Simulation summary

Crystal & Case & Method & Remark & Log10 of the forward rate constant in s⁻¹ (200 °C) & Log10 of the forward rate constant in s⁻¹ (300 °C) & Log10 of the forward rate constant in s⁻¹ (400 °C) \\
\hline
dissociation of adsorbed CO2 into adsorbed CO and O on O-precovered Ru(0001) (5.9 O atoms per nm²) & 1.02 nm² of surface per periodic cell & harmonic transition-state theory on RPBE//rev-vdW-DF2 & the barrier may be too high, as the path starts above the reactants' lowest state; the reactant is unbound in this method, so this means little & -0.6 & 1.5 & 3.0 \\